PbS<sub>3</sub> (#11)
functional: r2SCAN+rVV10 and r2SCAN
average ħω_LO: 23 meV

Cr(SO4)F (C2/c), at 300 K
functional: r2SCAN+U
frequency at 50% cumulative lattice thermal conductivity: 74 1/cm
frequency at 90% cumulative lattice thermal conductivity: 326 1/cm

Tb<sub>3</sub>Si<sub>2</sub>O<sub>6</sub>Cl<sub>5</sub> (#12)
functional: DFT-r2SCAN
d<sub>NN</sub>(Si–O): 1.61 angstrom
d<sub>NN</sub>(Tb–O): 2.23 angstrom
d<sub>NN</sub>(Tb–Cl): 2.66 angstrom

GeSb2Te4 (R3m)
functional: r2SCAN+SOC
remark: The undoped crystal's own electrons and holes change the coefficient by 10 μV/K or more up to 10¹⁹ per cm³ at 300 K, up to 10²⁰ at 600 K and up to 10²⁰ at 900 K, and the second set's often at heavier doping and lower temperature too. Those values hang on the overlap, and on giving electrons and holes the same relaxation time. r2SCAN can close a real gap. HSE06 gives these bands no gap
intrinsic Seebeck coefficient along the a axis at room temperature: 33 μV/K
intrinsic Seebeck coefficient along the a axis at 600 K: 27 μV/K
intrinsic Seebeck coefficient along the a axis at 900 K: 13 μV/K
S<sub>c</sub> (undoped, 300 K): 119 μV/K
S<sub>c</sub> (undoped, 600 K): 136 μV/K
S<sub>c</sub> (undoped, 900 K): 95 μV/K